crystal, symmetry, method, E_form [eV/atom], experimental value
monoclinic C2Sm2Te, #15, r²SCAN, -0.93, -
WAl4, Cm, r²SCAN, -0.15, -
orthorhombic BiCsMgSe3, #63, r²SCAN+rVV10, -1.09, -
Sc2ON, R-3m, r²SCAN+rVV10, -2.84, -
hexagonal Al3GdPd2, #191, r²SCAN, -0.88, -
fcc Cd, -, r²SCAN, 0.03, Cd (α): formation enthalpy -0.14 kcal/mol
tetragonal InMg3O36V16, #79, r²SCAN+U, -2.46, -
monoclinic Rb2Te6Zr3, #12, r²SCAN, -1.18, -
monoclinic Mg11PdSr, #12, r²SCAN, -0.14, -
cubic BC4LiN4, #215, GGA-PBEsol, 0.05, -
La2Pt3Si, Pmc21, r²SCAN, -1.18, -
tetragonal LiO4TiV, #95, r²SCAN+U, -2.85, -
trigonal HfN3Zr2, #164, r²SCAN+rVV10, -2.01, -
orthorhombic Ni2Pt5Si, #55, r²SCAN, -0.32, -
hexagonal AlCePd, #189, r²SCAN, -0.81, -
tetragonal HoPr2Si2, #127, r²SCAN, -0.76, -
alpha-GeS, -, optB88-vdW, -0.35, formation enthalpy -0.358 eV/atom (orthorhombic)
tetragonal PdSb2Sm, #129, r²SCAN, -0.92, -
rhombohedral BaC2N2O2, #167, r²SCAN+rVV10, -1.41, -
tetragonal Hf2NbTl, #123, r²SCAN, -0.05, -
trigonal Pb2SSb2Te4, #164, HSE06+D3, -0.29, -
orthorhombic LiRu6Ta5, #71, r²SCAN, -0.42, -
orthorhombic CuNaSe3Zr, #63, r²SCAN, -1.25, -
orthorhombic Al2O5V, #63, HSE, -2.92, -